diamond cubic Si (Fd-3m), interstitial Sc, charge +1, spin 1, about C3v symmetry, nucleus: Si with 4 Si at 2.35 to 2.36 Å, 5.97 Å from the atom with the most spin, mean of 3 alike by r²SCAN on HSE06 geometries (remark: the ground state is unsure; the isotropic part lacks core polarization) => Fermi-contact hyperfine coupling a for silicon-29 -9.50 MHz, axial spin-dipolar term b of the ²⁹Si A-tensor (A∥ = a$_{iso}$ + 2b) -0.19 MHz